DFT results

LDA run on MgLa2GaN in P4/mmm, No. 123 finished: computed band gap Eg = 0.00 eV
r2SCAN run on TaVSi in Imma, No. 74 finished: computed band gap Eg = 0.00 eV
r2SCAN run on BaLaPd2Sb2 in P-3m1, No. 164 finished: computed band gap Eg = 0.00 eV
LDA run on ordered K1.25Li0.75O in P-43m, No. 215 finished: computed band gap Eg = 1.98 eV
HSE06 run on Y2NiP in Amm2, No. 38 finished: computed band gap Eg = 0.00 eV
HSE06 run on ZnSe in P42/mnm finished: computed band gap Eg = 2.46 eV [observed: ZnSe (F-43m): band gap 2.71 eV (direct)]
HISS run on Ca3SnSe4 in P4/mmm, No. 123, pressurized to 0.5 GPa finished: computed band gap Eg = 0.76 eV
RS-DDH run on LuAlCO in R-3m, No. 166 finished: computed band gap Eg = 1.34 eV
HSE06 run on ZrMoSi2 in Pmc21 finished: computed band gap Eg = 0.00 eV
PBEsol run on CuAlSnS4 in I-4 finished: computed band gap Eg = 1.01 eV
vdW-DF2 run on hexagonal indium mononitride, -2.4% strain along [11-20], no Poisson relaxation finished: computed band gap Eg = 0.00 eV [observed: unstrained InN (P63mc): band gap 0.7 eV (approximate)]
N12 run on In2Al5Sb4As3 in R3m, at 3 GPa finished: computed band gap Eg = 0.55 eV